Simulation summary

According to r2SCAN meta-GGA, tetragonal TaAuZn<sub>2</sub> (P4/mmm) has an avg. Bader vol. (Ta) of 17.1 Å³, an avg. Bader vol. (Au) of 19.1 Å³ and an avg. Bader vol. (Zn) of 13.3 Å³.
At the r2SCAN+rVV10 level, tetragonal KMnTe<sub>2</sub> (I-4m2) shows an avg. Bader vol. (K) of 22.0 Å³, an avg. Bader vol. (Mn) of 16.1 Å³ and an avg. Bader vol. (Te) of 46.4 Å³.
At the r2SCAN meta-GGA level, Ba2PdPtCu6 (R-3m) shows an avg. Bader vol. (Ba) of 27.2 Å³, an avg. Bader vol. (Pd) of 24.6 Å³, an avg. Bader vol. (Pt) of 24.3 Å³ and an avg. Bader vol. (Cu) of 16.3 Å³.
According to r2SCAN meta-GGA, La2PdPt4Ga3 (P-4m2) has an avg. Bader vol. (La) of 20.7 Å³, an avg. Bader vol. (Pd) of 18.8 Å³, an avg. Bader vol. (Pt) of 23.0 Å³ and an avg. Bader vol. (Ga) of 14.0 Å³.
According to r2SCAN+rVV10, monoclinic C<sub>44</sub>H<sub>32</sub>O<sub>2</sub>P<sub>2</sub> (C2) has an avg. Bader vol. (C) of 11.5 Å³, an avg. Bader vol. (H) of 6.8 Å³, an avg. Bader vol. (P) of 17.0 Å³ and an avg. Bader vol. (O) of 13.4 Å³.
According to r2SCAN+rVV10, orthorhombic MnSbSe<sub>2</sub>Br (Pnma) has an avg. Bader vol. (Mn) of 12.4 Å³, an avg. Bader vol. (Sb) of 23.7 Å³, an avg. Bader vol. (Se) of 28.7 Å³ and an avg. Bader vol. (Br) of 32.3 Å³.
According to r2SCAN meta-GGA, Rb4Bi2O5 (Cm) has an avg. Bader vol. (Rb) of 27.4 Å³, an avg. Bader vol. (Bi) of 31.4 Å³ and an avg. Bader vol. (O) of 19.7 Å³.
At the r2SCAN+rVV10 level, monoclinic Ba<sub>4</sub>TeAt<sub>4</sub> (C2/m) shows an avg. Bader vol. (Ba) of 31.6 Å³, an avg. Bader vol. (Te) of 55.1 Å³ and an avg. Bader vol. (At) of 59.3 Å³.
According to r2SCAN meta-GGA, AgCu(BF4)2 (P-3m1) has an avg. Bader vol. (Ag) of 18.4 Å³, an avg. Bader vol. (Cu) of 14.0 Å³, an avg. Bader vol. (B) of 1.0 Å³ and an avg. Bader vol. (F) of 14.3 Å³.
According to r2SCAN meta-GGA, orthorhombic TaPd<sub>2</sub>Au (Pmmm) has an avg. Bader vol. (Ta) of 13.7 Å³, an avg. Bader vol. (Pd) of 16.1 Å³ and an avg. Bader vol. (Au) of 18.0 Å³.
According to r2SCAN meta-GGA, tetragonal Sr3RhTiO7 (I4mm) has an avg. Bader vol. (Sr) of 16.1 Å³, an avg. Bader vol. (Rh) of 10.2 Å³, an avg. Bader vol. (Ti) of 6.7 Å³ and an avg. Bader vol. (O) of 12.9 Å³.
According to r2SCAN+U+rVV10, monoclinic MnVBr<sub>4</sub> (P2/m) has an avg. Bader vol. (Mn) of 12.0 Å³, an avg. Bader vol. (V) of 12.2 Å³ and an avg. Bader vol. (Br) of 33.2 Å³.